Calculations on an S atom (bonded to 2 H, and to Ir of the surface) of intact adsorbed H2S on clean Ir(111) (adsorbate coverage of 0.98 per nm²) with RPBE ΔSCF on r2SCAN+rVV10 geometries (remark: not checked against measurements; at best metastable, as a reacted form is lower) yield a work-function-corrected S 2p3/2 binding energy shift vs. S with 2 bonded H neighbours in H<sub>2</sub>S vapour (Φ of the adsorbate-free surface added) of -0.93 eV.
With HSE06 at r2SCAN's lattice, we obtain for C on O's site next to interstitial K in α-quartz SiO2 in P3221 (charge +2, C1 symmetry) a C-O bond distance at the defect site of 1.496 Å.
Calculations on a Zn atom (neighbours O at 1.94, 1.98 and 2.08 Å; nearest metal In at 2.83 Å; 5.28 Å from the defect) with the most spin in its sphere at an O vacancy holding one H (charge 0; as H on metal; the missing O was bonded to 1 In and 3 Zn; nearest metals Zn at 1.7 Å, Zn at 1.9 Å, Zn at 2.6 Å, In at 2.7 Å and Ga at 3.2 Å) in amorphous-phase InGaZnO<sub>4</sub> with LAK on r2SCAN geometries (remark: not checked against measurements; a learned potential made the glass; the isotropic part lacks core polarization; this form is never the stable one in HSE06) yield an isotropic ⁶⁷Zn hyperfine coupling constant of 403 MHz, a ⁶⁷Zn hyperfine principal value (smallest in magnitude) of 390 MHz, a ⁶⁷Zn hyperfine coupling A<sub>yy</sub> (intermediate-magnitude principal value) of 393 MHz and a ⁶⁷Zn hyperfine tensor eigenvalue of greatest magnitude of 427 MHz.
Calculations on a freestanding 0.64-nm-thick (001)-oriented thin film of RhSi in Pnma ([010] transport at 300 K, 8 atomic layers, two Si-terminated surfaces with an as-cut outer Si–Rh interlayer distance of 0.93 Å) with r2SCAN meta-GGA (remark: not checked against measurements) yield a ballistic conductance per unit width of 4.25 G₀/nm, a specific ballistic conductance G<sub>b</sub>/A of 0.517 ×10¹⁵ S/m², a Sharvin conductance per unit area relative to the bulk value of 1.37 and a σ/σ<sub>bulk</sub> in the constant relaxation time approximation with τ = τ<sub>bulk</sub> of 1.44.
With r2SCAN+rVV10, we obtain for polar orthorhombic (Pca21) Hf<sub>0.5</sub>Zr<sub>0.5</sub>O<sub>2</sub> with Ge on 6.25% of the cation sites ((001)-oriented film, ε = -3% (biaxial), one Hf<sub>15</sub>Zr<sub>15</sub>Ge<sub>2</sub>O<sub>64</sub> special quasirandom structure, monodomain, x1 along the long cell axis, x3 along P referenced to fluorite) (remark: not checked against measurements; functionals disagree widely) a piezoelectric stress constant e33 of -0.49 C/m².
Calculations on electron ionization of gaseous La(NH<sub>2</sub>)<sub>3</sub> with neutral loss of La(NH<sub>2</sub>)<sub>2</sub> to leave NH<sub>2</sub>⁺ and 2 free electrons with ωB97M-V//ωB97X-D3(BJ) (remark: not checked against measurements) yield a 0 K thermochemical threshold energy of 15.22 eV.
With ωB97M-V/SMD//B3LYP-D4 with 12 explicit outer waters plus a DLPNO-CCSD(T) correction found without them, we obtain for the formation of [Cu(CH<sub>3</sub>S)(H<sub>2</sub>O)<sub>2</sub>] and 2 H<sub>2</sub>O from [Cu(H<sub>2</sub>O)<sub>4</sub>]⁺ and CH<sub>3</sub>S⁻ in aqueous solution (ligand, in any protonation state: methanethiolate) (remark: the same calculation in ωB97M-V/SMD missed its lab check; the method's mean absolute error on like measurements is 2.3 log units; a structure keeps a stray imaginary mode) a log K for binding at 25 °C of 14.2.
Calculations on the reaction Ti(CH3)2Cp2* → Ti(cyclo[CCHCHCHCH])(CH3)2(Cp)* + H* on Si-terminated C54-TiSi2(111) precovered with 17.6 Ti per nm² (lateral cell area: 1.82 nm²) with optB88-vdW//rev-vdW-DF2 (remark: the same calculation in rev-vdW-DF2 missed its lab check on clean surfaces' barriers; the program warned about an electronic state; it may split as it lands; the barrier may be too low, as DFT didn't follow the whole path) yield an E<sub>a</sub> from the adsorbed reactant of 0.07 eV.